Formula & System & Functional & Remark & Result \\
\hline
Pbcn ZrO2 (111) slab in vacuum (5 cation layers) & indexed on a 5.0 × 5.6 × 5.2 Å cell, with 2 × (O replaced by 2 F) on each face per 48 Å² cell & r2SCAN+rVV10 & not checked against measurements; the Pbcn crystal isn't quite a minimum & interlayer spacing between cation layers 1 and 2 (numbered from the surface, averaged over both faces) 3.071 angstrom; interlayer spacing between cation layers 2 and 3 (numbered from the surface, averaged over both faces) 3.058 angstrom \\
a free-standing (001) film of 6 cation layers cut from polar orthorhombic (Pca21) HfO2 & polar axis c, 1×2 cell, with 1 × (O²⁻ added on the positive face and O²⁻ taken off on the negative face) per 52 Å² cell & r2SCAN+rVV10 & not checked against measurements & cation sublattice layer spacing L1–L2 (L1 at the positive face of the polarization P) 2.552 angstrom; cation sublattice layer spacing L2–L3 (L1 at the positive face of the polarization P) 2.482 angstrom; cation sublattice layer spacing L3–L4 (L1 at the positive face of the polarization P) 2.493 angstrom; cation sublattice layer spacing L4–L5 (L1 at the positive face of the polarization P) 2.526 angstrom; cation sublattice layer spacing L5–L6 (L1 at the positive face of the polarization P) 2.698 angstrom \\